Compound; Space group; Case; Method; Remark; Result
monoclinic HfO2(-111) hydroxylated to 2.3 bridged and 2.3 terminal OH groups/nm²; -; Si atom (bonded to 4 Br, and to 2 O of the surface) of intact adsorbed SiBr4, coverage = 0.76/nm2; PBEsol ΔSCF on r2SCAN+rVV10 geometries; "not checked against measurements; partly dissociated, with a bond stretched by over 18%; at best metastable, as a reacted form is lower"; core-level Si 2p3/2 binding-energy shift (relative to Si bonded to 4 Br in gaseous SiBr4) -1.86 eV
ZnSe; F-43m; shear plane (111), shear direction [1-10], remaining stresses zero; RPBE; the same calculation in r2SCAN missed its lab check; ideal shear strength (first peak of the true stress) 4.63 GPa
gaseous Sn(CH2)(CH3)3; -; -; ωB97X-D3(BJ); -; dipole moment 0.20 D
gas-phase proton-transfer reaction NbHF4 + H2 → NbH2F3 + HF; -; -; ωB97X-D3(BJ); -; "activation entropy at 298 K and 1 bar (from separated reactants, singlet path) -115.1 J/(mol K); zero-point contribution to the activation enthalpy (from separated reactants, singlet path) 10.7 kJ/mol"
Si nitride Si-N scission by HF (Si(NH2)2(OH)-NHSiH3 cluster, aqueous phase); -; cluster-continuum, 1 added explicit waters, etchant at 1 M, addition–elimination via an adduct; DLPNO-CCSD(T)/CBS//B3LYP-D4 plus ωB97M-V/SMD solvation; this method missed its lab check; "Gibbs energy of the reactant complex relative to the separated reactants (25 °C) 11.7 kJ/mol; Gibbs energy of the first transition state relative to the separated reactants (Si-F forms, 25 °C) 21.1 kJ/mol; Gibbs energy of the first intermediate relative to the separated reactants (adduct, 25 °C) -53.7 kJ/mol; Gibbs energy of the second transition state relative to the separated reactants (2 H transfers, 25 °C) 24.4 kJ/mol; Gibbs energy of the second intermediate relative to the separated reactants (adduct, 25 °C) -1.3 kJ/mol; Gibbs energy of the third transition state relative to the separated reactants (Si-N breaks, 25 °C) 8.5 kJ/mol"
alpha-quartz SiO2; P3221; Zr–Zr defect pair (ZrSi–ZrSi), total magnetization (μB): 0 for q = 0, 1 for q = -1, metastable minimum for q = -1; r2SCAN meta-GGA; "the same atoms are lower as another defect; the pair isn't bound at some charges; such values missed their lab check"; relaxation energy (charge 0, from the geometry of charge -1) 1.30 eV
O_i near the SiO2/Si0.5Ge0.5(001) interface, Si0.5Ge0.5 strained to Si; -; 0.1 Å into the Si0.5Ge0.5 from interface 1, bonded to 2 Si at charge 0, bonded to 2 Si at charge -2, Fermi level at the VBM of Si0.5Ge0.5, against O2 molecules; r2SCAN meta-GGA; "one site in one model; not checked against measurements"; formation energy (charge 0) -4.07 eV
monoclinic (P21/c) ZrO2 with La on 6.25% of the cation sites and Nb on 6.25% of the cation sites; -; clamped to the polar phase's (001) plane at +2% biaxial strain, in its own lowest orientation, one quasi-random Zr28La2Nb2O64 cell; GGA-PBEsol; not checked against measurements; energy relative to the polar Pca21 film -63.0 meV per formula unit
Al vacancy near the interface of SiO2 on polar Al0.25Ga0.75N surfaces; -; 0.6 Å into the Al0.25Ga0.75N from interface 1, the metal face, (0001), of Al0.25Ga0.75N against SiO2, at a site bonded to 3 N + 1 O; r2SCAN meta-GGA; "one site in one model; a broken-symmetry spin state; the same calculation in HSE06 missed its lab check"; effective correlation energy U (charge -1) 0.82 eV
rutile TiO2; -; Ti-site vanadium, charge 0, spin 1/2, about C2v symmetry, nucleus: O with 2 Ti at 1.89 Å and 1 V at 2.16 Å, 2.16 Å from the atom with the most spin; DD-PBE0 on HSE06 geometries; its structure isn't quite that of the measured centre; "isotropic ¹⁷O hyperfine coupling a 0.44 MHz; axial ¹⁷O hyperfine coupling b (A∥ = a + 2b) -0.36 MHz; quadrupole coupling eQVzz/h of ¹⁷O -1.78 MHz; net spin on the atom (in its Voronoi cell) -0.003 electrons"
amorphous Ga-Zn oxide (Ga:Zn = 1:5); -; Zn atom (bonded to 4 O at 1.94 to 2.08 Å), defect-free, quenched sample 4; HSE06 on r2SCAN geometries; "such values missed their lab check; a learned potential made the glass"; quadrupole coupling C_Q of ⁶⁷Zn 22.5 MHz
dissociative electron attachment to gas-phase Co(CF3)(CO)4 producing Co(CF3)(CO)3⁻ and CO; -; -; PBE0-D3(BJ)//ωB97X-D3(BJ); "not checked against measurements; the double hybrid and the other functionals disagree"; thermochemical threshold energy at 0 K -0.96 eV
gaseous SiH3(OPh); -; name: (phenoxy)silane; G0W0@ωB97X-D3(BJ)//ωB97X-D3(BJ); -; "binding energy of occupied level 1 (counted from the highest, with levels of like energy grouped) 8.7 eV; binding energy of occupied level 2 (counted from the highest, with levels of like energy grouped) 9.4 eV; binding energy of occupied level 3 (counted from the highest, with levels of like energy grouped) 11.7 eV; binding energy of occupied level 4 (counted from the highest, with levels of like energy grouped) 11.9 eV; binding energy of occupied level 5 (counted from the highest, with levels of like energy grouped) 12.6 eV; binding energy of occupied level 6 (counted from the highest, with levels of like energy grouped) 12.8 eV"
gaseous BPhCl; -; name: chloro(phenyl)boron; ωB97M-V//ωB97X-D3(BJ); "not checked against measurements; a ground state's spin is unsure"; adiabatic electron affinity 0.87 eV
fluorine-terminated m-HfO2(-111) with a F surface density of 18.3 nm⁻²; -; "reaction Hf(SCH3)3* + F* + CH3SH(g) → Hf(SCH3)4* + HF(g) at a top Hf atom (originally bonded to 6 F; already out on the surface, 6.3 Å from its lattice site), 1.31 nm² cell of a rebuilt version of the surface"; HSE06-D3(BJ)//r2SCAN+rVV10; "not checked against measurements; includes a rearrangement of the surface; the surface has many rebuilt forms, and lower ones may exist; the surface is metastable, as it has a lower form"; reaction energy of the ligand's uptake 0.61 eV
H-Si(100)(2×1) with one Si-H bond on each dimer atom; -; one impact of a neutral 50 eV Ar atom, incidence at 75° to the normal, projectile path 1.98 Å from H raised 1.4 Å above the top and 1.01 Å from H raised 1.4 Å above the top, 0 K slab, depths from the highest atom of the host, negative above it; r2SCAN molecular dynamics; one trajectory, not a mean; "depth of the projectile (at 0.8 fs) -3.87 Å; depth of the projectile (at 5 fs) -3.70 Å; depth of the projectile (at 9.2 fs) -3.53 Å; depth of the projectile (at 13.4 fs) -3.37 Å; depth of the projectile (at 17.6 fs) -3.21 Å; depth of the projectile (at 21.8 fs) -3.05 Å"
amorphous In-Zn-O with In:Zn = 1:2; -; "O atom (bonded to 1 In and 3 Zn; 3.19 Å from the defect) at an O vacancy holding one H (charge -1; as H on metal; the missing O was bonded to 4 Zn; nearest metals Zn at 1.7 Å, Zn at 1.7 Å, Zn at 1.9 Å, Zn at 2.3 Å and Zn at 3.2 Å)"; r2SCAN meta-GGA; "not checked against measurements; a learned potential made the glass; it may ionize in a larger cell; metals trap two of the electrons, and in HSE06 such forms are almost never as stable as charge +1; without the cell's charged background, about 0.2 eV higher per unit of positive charge; with the core hole its sign may differ"; "initial-state O 1s binding-energy shift (relative to its element's mean in the defect-free film) -0.47 eV; initial-state O 1s binding-energy shift (relative to the same atom without the defect) -0.10 eV"
O-deficient site (V_O) with added N close to the a-SiO2/a-InGaZnO4 interface; -; in the amorphous InGaZnO4, 3.1 Å away from interface 2; TASK; "one site in one model; shallow levels aren't counted; the passivant doesn't stay bonded at the defect; includes a wider rearrangement of the stack; a more oxidized form may be more stable; its depth differs with its charge"; "stable charge with the Fermi level at the VBM of amorphous InGaZnO4 5 e; stable charge with the Fermi level at the CBM of amorphous InGaZnO4 -1 e"
hydroxylated (0001) surface of wurtzite ZnO with 5.6 bridging OH groups per nm²; -; adsorbed product of the step O-H* + SiH(NMe2)3 → O-SiH(NMe2)2* + HNMe2, coverage = 0.92/nm2; r2SCAN on r2SCAN+rVV10 geometries; "the slab has an unscreened polarization field; the product may have lower forms"; shift of the vacuum level by the adsorbate (relative to the adsorbate-free surface) 0.39 eV
(0001) surface of AlN with three fluorine atoms for every four outermost aluminum atoms; -; "C atom (bonded to H, N and C; C-N 1.35 Å, C-C 1.37 Å) of intact adsorbed pyridine, coverage = 1.00/nm2"; PBEsol ΔSCF on r2SCAN+rVV10 geometries; "its lab check passed, but had no case like this; the slab has an unscreened polarization field; the slab's own field lowers the top's lines by roughly 0.55 eV against the substrate's; a bond of the surface opens"; core-level C 1s binding energy (from the vacuum level of the adsorbate-free surface, calibrated to one measured line) 291.87 eV
aqueous B–O bond breaking by the OH⁻ ion in borosilicate glass modeled as the cluster [BF3-OSiH3]⁻; -; microsolvated by 3 additional H2O, c(etchant) = 1 mol/L, direct path without an adduct; PBE0-D3(BJ)/SMD//B3LYP-D4; "this method missed its lab check; continuum solvation is poor at so high a charge"; "Gibbs energy barrier at 25 °C (largest rise from the reactants or any minimum reached first) 198.0 kJ/mol; log10 of the Eyring rate per bond in s⁻¹ (25 °C, 1 mol/L of etchant) -21.9"
HfO2 on InGaZnO4 (both amorphous); -; "Hf atom (bonded to 8 O at 2.09 to 2.75 Å; 1.8 Å from the defect's centre; 1.2 Å into the amorphous HfO2 from the interface) at an O vacancy (charge +2; 1.9 Å into the amorphous HfO2 from the interface) in a stack"; r2SCAN ΔSCF on HSE06 geometries; "atoms' shifts narrowly missed their lab check; one small model of the interface; includes a wider rearrangement of the stack; atoms move off their sites; the defect has rebonded away from its first site; the frozen core made Hf's shifts 21% too large in test molecules"; core-level Hf 4f binding-energy shift (relative to the mean line inside the amorphous HfO2 without the defect) 0.43 eV
amorphous In-Ga-Zn-O (In:Ga:Zn = 1:3:2); -; "Ga atom (bonded to 4 O; 3.29 Å from the defect) at interstitial H (charge +1; as a hydroxyl; nearest metals Ga at 2.4 Å, In at 2.6 Å, Ga at 2.7 Å, Zn at 2.9 Å and Ga at 3.2 Å)"; r2SCAN meta-GGA; "not checked against measurements; a learned potential made the glass; without the cell's charged background, about 0.2 eV higher per unit of positive charge; with the core hole its sign may differ"; "initial-state Ga 1s binding-energy shift (relative to its element's mean in the defect-free film) 0.24 eV; initial-state Ga 1s binding-energy shift (relative to the same atom without the defect) 0.05 eV"
amorphous In-Zn-O with In:Zn = 5:1; -; "O atom (bonded to 4 In; 2.99 Å from the defect) at an O vacancy with one H 2.3 Å away (charge -1; as H on metal; the missing O was bonded to 1 In and 2 Zn; the metals nearest to the vacant site are Zn at 1.5 Å, Zn at 1.6 Å, In at 1.8 Å, In at 3.0 Å and In at 3.7 Å)"; r2SCAN meta-GGA; "not checked against measurements; a learned potential made the glass; it may ionize in a larger cell; metals trap two of the electrons, and in HSE06 such forms are almost never as stable as charge +1; without the cell's charged background, about 0.2 eV higher per unit of positive charge; with the core hole its sign may differ"; "initial-state O 1s binding-energy shift (relative to its element's mean in the defect-free film) 0.36 eV; initial-state O 1s binding-energy shift (relative to the same atom without the defect) 0.13 eV"
reactant adduct in the vapor-phase ligand-exchange step SiH2(OCH3)2 + AlH3 → SiH3OCH3 + AlH2(CH3O); -; spin multiplicity 1; ωB97X-D3(BJ); -; "entropy at 298 K and 1 bar relative to the separated reactants -146.6 J/(mol K); total Hirshfeld charge on the first reactant's atoms 0.28 e"
amorphous InGaZnO4 of low density (5.53 g/cm³); -; "O atom (bonded to 2 In and 2 Zn; 3.96 Å from the defect) at two interstitial H from a split H2 (charge 0; as one H on metal and a hydroxyl; the metals nearest to either H are Zn at 1.6 Å, Ga at 2.4 Å, Zn at 2.5 Å, Ga at 2.6 Å and Zn at 2.7 Å)"; HSE06 on r2SCAN geometries; "such values missed their lab check; a learned potential made the glass"; quadrupole coupling C_Q of ¹⁷O 1.72 MHz
zinc blende ZnO with Si on 2.08% of the cation sites and compensating vacancies on 2.08% of the cation sites; -; stress-free, one quasi-random Zn46SiO48 cell; GGA-PBEsol; not checked against measurements; energy relative to the wurtzite phase 15.7 meV per formula unit
non-crystalline Ga2O3; -; "O atom (bonded to 3 Ga; 3.58 Å from the defect) at an O vacancy (charge +2; the missing O was bonded to 3 Ga; nearest metals Ga at 1.7 Å, Ga at 2.1 Å, Ga at 2.8 Å, Ga at 3.1 Å and Ga at 3.6 Å)"; r2SCAN meta-GGA; "not checked against measurements; a learned potential made the glass; includes a lasting rearrangement of the glass; without the cell's charged background, about 0.2 eV higher per unit of positive charge; with the core hole its sign may differ"; "initial-state O 1s binding-energy shift (relative to its element's mean in the defect-free film) 0.43 eV; initial-state O 1s binding-energy shift (relative to the same atom without the defect) 0.39 eV"
amorphous In-Ga-Zn-O (In:Ga:Zn = 1:1:4); -; "In atom (bonded to 5 O; to 6 O without the defect; 3.07 Å from the defect) at an O vacancy (charge 0; the missing O was bonded to 2 In and 2 Zn; nearest metals In at 1.5 Å, Zn at 1.8 Å, Zn at 2.2 Å, Ga at 3.0 Å and In at 3.1 Å)"; r2SCAN meta-GGA; "not checked against measurements; a learned potential made the glass; with the core hole its sign may differ"; "initial-state In 1s binding-energy shift (relative to its element's mean in the defect-free film) 0.24 eV; initial-state In 1s binding-energy shift (relative to the same atom without the defect) 0.43 eV"
amorphous Ga-Zn-O with Ga:Zn = 5:1; -; "O atom (bonded to 3 Ga; 3.56 Å from the defect) at an O vacancy holding two H (charge +2; as one H on metal and a hydroxyl; the missing O was bonded to 3 Ga; nearest metals Ga at 1.8 Å, Ga at 1.8 Å, Ga at 2.5 Å, Ga at 3.3 Å and Ga at 3.4 Å)"; r2SCAN meta-GGA; "not checked against measurements; a learned potential made the glass; without the cell's charged background, about 0.2 eV higher per unit of positive charge; with the core hole its sign may differ"; "initial-state O 1s binding-energy shift (relative to its element's mean in the defect-free film) 0.07 eV; initial-state O 1s binding-energy shift (relative to the same atom without the defect) 0.05 eV"
isolated Mn adatom at the B-type step (triangular microfacet) on Re(0001); -; -; r2SCAN+rVV10; this method missed its lab check on barriers; "hopping barrier on the upper terrace 0.107 eV; hopping barrier along the step's foot 0.215 eV; barrier for descending the step by a hop, from its upper edge 0.429 eV; Ehrlich-Schwoebel barrier by a hop (descent saddle less terrace saddle) 0.550 eV"
4H-SiC; -; Cl–F defect pair (Cl(C)–F(i)), at a hexagonal (h) C lattice site, total spin moment 1 μB in the +1 charge state and 0 μB in the 0 charge state; r2SCAN + one-dimensional multiphonon theory with HSE06 coupling; "depends on the cell's size; other routes probably dominate; such values missed their lab check badly, and real capture can be far faster"; direct multiphonon capture cross-section at 300 K (electron capture at charge +1) 5.4e-14 cm²